crystal; symmetry; system; method; remark; result
amorphous InGaZnO4 with a low mass density of 5.53 g cm⁻³; -; "Zn atom (bonded to 4 O; 3.59 Å from the defect) at an O vacancy (charge 0; the missing O was bonded to 3 In and 1 Zn; nearest metals In at 1.7 Å, Zn at 2.0 Å, In at 2.5 Å, In at 2.9 Å and In at 2.9 Å)"; LAK on r2SCAN geometries; "such values missed their lab check; a learned potential made the glass; the sign means little, as η is near 1"; ⁶⁷Zn NQCC (C_Q) -20.5 MHz
Si(100)-(2×1), with one NH2 and one H on each dimer, and every NH2 on the same side of the row; -; band of the bend of SiH bonded to three Si (4 modes per cell) at the reacting site after the step N-H* + MoO2Cl2 → N-MoO2Cl* + HCl, 1.2 nm² cell; r2SCAN+rVV10; "not checked against measurements; this method's intensities are noisy on Si and Ge, and weak ones by twofold or more; the product may have lower forms"; IR intensity per cell with the field normal to the surface 5.1 km/mol
bare monoclinic HfO2(001); -; "surface Hf atom (bonded to 4 O, and to O of the adsorbate; 0.8 Å below the adsorbate-free surface's top heavy atom) beside intact adsorbed acetylacetone (enol), coverage 0.95 per nm²"; PBEsol ΔSCF on r2SCAN+rVV10 geometries; "its lab check passed, but had no case like this; the surface is metastable, as it has a lower form; at best metastable, as a reacted form is lower; a bond of the surface opens; less sure for a transition metal in a compound"; ΔE_B(Hf 4f7/2) relative to the substrate line -0.22 eV
YBi2Cu2O4Se2; I4/mmm; r2SCAN structure; DFT-r2SCAN; -; average Fermi velocity 3.44 ×10⁵ m/s